Computed values

* AuRbO (I4/mmm), (1 1 0) face, top layer Rb2AuO2, then 2 Au, from the bulk band edges: HSE06 hybrid DFT electron affinity (EA) 1.36 eV
* Ga2MgF6 (C2/c), (0 1 0) face, top layer 2 F, then 2 F and Mg, from the bulk band edges: HSE06 hybrid DFT electron affinity (EA) 3.12 eV
* Cu2InGaS4 (I-4), (110) surface, ending in S over CuGa, from the bulk band edges: r2SCAN meta-GGA electron affinity (EA) 4.53 eV
* La2SiO4Se (Pbcm), (0 1 0) face, top layer La, then 2 O, from the bulk band edges: HSE06 hybrid DFT electron affinity (EA) 0.62 eV
* zirconium trisulfide (ZrS3) (Cmcm), (0 1 0) face, top layer 2 S, then Zr, from the bulk band edges: r2SCAN+rVV10 electron affinity (EA) 4.86 eV
* Ru2CaBa3O9 (P-3m1), (01-12) face, top layer a half-occupied layer of O, then BaRu, from the bulk band edges: r2SCAN meta-GGA electron affinity (EA) 3.25 eV
* monoclinic gallia, (0 0 1) face, top layer O, then Ga, from the bulk band edges: HSE06 hybrid DFT electron affinity (EA) 5.03 eV [observed: Ga2O3 (C2/m): electron affinity = 4 eV]
* Ga2InCl7 (Pna21), (1 0 0) face, top layer Cl, then Cl, Cl and InGa, from the bulk band edges: r2SCAN+rVV10 electron affinity (EA) 3.04 eV